Computed values

1. periodic anatase TiO2/ZrO2 (100) heterostructure, 1 and 1 cation planes in turn, stress-free, space group P21/m, the ideal anatase cell's axes: PBEsol on r²SCAN+rVV10 geometries (remark: not checked against measurements) mean Born effective charge of Zr along a 5.32 e, mean Born effective charge of Zr along b 5.31 e, mean Born effective charge of Zr along c 5.48 e, mean Born effective charge of Ti along a 5.69 e, mean Born effective charge of Ti along b 6.20 e, mean Born effective charge of Ti along c 5.02 e
2. magnesium oxide (No. 225), migration of the H interstitial, path: the lowest for long-range travel, charge +1: DFT (r2SCAN) (remark: not checked against measurements) migration barrier 0.34 eV
3. gas-phase reaction AlH2(N(CH3)2) → AlH2 + N(CH3)2: r²SCAN+rVV10//PBE0-D3(BJ) (remark: not checked against measurements) reaction enthalpy at 298 K 372.5 kJ/mol
4. Ge (Fd-3m), recoiling Ge atom, bonded to 4 Ge, 144-atom cell at 0 K, kicked along [0.69 1 -0.38], 54° from pointing at a bonded neighbour, on a line that passes 1.3 Å from the Ge atom 4.5 Å ahead, one trajectory after a recoil of 27.1 eV: HSE06 on r²SCAN geometries (remark: not checked against measurements; may depend on the cell's size, as an interstitial ended nearer an image of its vacancy) energy stored in the relaxed damage 6.42 eV
5. α-quartz SiO2 (P3221), C on Si's site, in its lowest form at each charge: DD-r²SCAN (remark: the supercell may bias an open shell's anisotropy; not checked against measurements) slope of the formation energy with tensile biaxial strain in the (001) plane (charge +1, Fermi level at the valence band top) 72 meV/%, slope of the formation energy with tensile strain under uniaxial stress along [100] (charge +1, Fermi level at the valence band top, minimum over orientations) 4 meV/%, slope of the formation energy with tensile strain under uniaxial stress along [100] (charge +1, Fermi level at the valence band top, maximum over orientations) 81 meV/%
6. CH3CCH on N-terminated ε-TaN(10-11): detailed balance with unit sticking on rev-vdW-DF2 (remark: this method missed its lab check on binding energies) log10 of the desorption rate constant in s⁻¹ (200 °C) -19.3, log10 of the desorption rate constant in s⁻¹ (300 °C) -12.8, log10 of the desorption rate constant in s⁻¹ (400 °C) -8.3
7. H–Xe pair (neutral atoms, isolated), lowest electronic state found, the interaction energy over the bare nuclei's repulsion: scalar-relativistic r²SCAN (remark: not checked against measurements) screening function (0.25 Å apart) 0.232, screening function (0.3 Å apart) 0.188, screening function (0.35 Å apart) 0.153, screening function (0.4 Å apart) 0.126, screening function (0.45 Å apart) 0.106, screening function (0.5 Å apart) 0.0898
8. InEt3 adsorbed on bare amorphous InGaZnO4, coverage 0.86 per nm², intact: r²SCAN+rVV10 (remark: one small patch, and a learned potential made the glass; at best metastable, as a reacted form is lower in r2SCAN+rVV10) deformation energy of the surface 0.37 eV, deformation energy of the adsorbate 0.55 eV, interaction energy of the deformed adsorbate and surface -3.00 eV, nonlocal dispersion term of the adsorption energy -0.54 eV
9. gaseous C2H4, name: ethylene: PBE0-D3(BJ)//ωB97X-D3(BJ) vertical ionization energy 10.51 eV, adiabatic ionization energy 10.21 eV
10. Al(C2H5)2(acac) adsorbed on Al-terminated RuAl(100), acac: acetylacetonate: rev-vdW-DF2 shortest bond from adsorbate C to surface Al 2.17 Å, shortest bond from adsorbate O to surface Al 1.92 Å, Al-C bond length within the adsorbate 1.99 Å, longest C-C bond length within the adsorbate 1.54 Å, longest Al-O bond length within the adsorbate 1.90 Å, longest C-O bond length within the adsorbate 1.49 Å
11. gas-phase reaction YCl2(NEtMe) → YCl2 + NEtMe: a collision-limit estimate on CCSD(T)//PBE0-D3(BJ) (remark: not checked against measurements) log10 of an upper bound on the high-pressure rate constant in s⁻¹ (200 °C) -21.9, log10 of an upper bound on the high-pressure rate constant in s⁻¹ (300 °C) -14.7, log10 of an upper bound on the high-pressure rate constant in s⁻¹ (400 °C) -9.6
12. hydroxylated monoclinic ZrO2(-111), with 4.5 bridging OH per nm², surface Zr atom (bonded to 6 O, and to B of the adsorbate; 1.5 Å below the adsorbate-free surface's top heavy atom) beside reacted B2H6 (rearranged), coverage 0.75 per nm²: r²SCAN on r²SCAN+rVV10 geometries (remark: other products may be lower) Bader charge of Zr (ground state) 2.64 e, Bader charge of Zr (with the core hole, counting its charge) 2.68 e
13. the reaction C2H4* → 2 CH2* on Si-terminated hexagonal MoSi2(10-11): rev-vdW-DF2 (remark: not checked against measurements) reaction energy (each species adsorbed separately) -0.15 eV
14. gaseous OsMe4⁻, anion of: tetramethylosmium: ωB97M-V//ωB97X-D3(BJ) ground-state spin multiplicity 2
15. gas-phase reaction Ge(hfac)2 + H2O → Ge(OH)(hfac) + Hhfac, hfac: hexafluoroacetylacetonato: transition-state theory on ωB97M-V//PBE0-D3(BJ) (remark: not checked against measurements; the saddle lies below the separated products; the reactants first form a complex; the barrier from the reactants' complex may be much higher) log10 of the rate per molecule in s⁻¹ under 100 Pa of the co-reactant (200 °C) 2.0, log10 of the rate per molecule in s⁻¹ under 100 Pa of the co-reactant (300 °C) 2.0, log10 of the rate per molecule in s⁻¹ under 100 Pa of the co-reactant (400 °C) 2.0
16. first transition state in the aqueous cleavage of the In-O bond of [In(OH)3-OSi(OH)3]⁻ (a cluster model of a silicate of In) by HF with H3O⁺, 3 further explicit waters, etchant at 1 mol/L, its parts already together, a path on which the metal first binds the new group; at this point: In-F forms: ωB97M-V/SMD//B3LYP-D4 In-O Wiberg bond order (bond to the leaving group) 0.53, intrinsic atomic orbital charge on the central In 1.60 e, intrinsic atomic orbital charge on the leaving O -1.07 e, In-F Wiberg bond order (forming bond) 0.10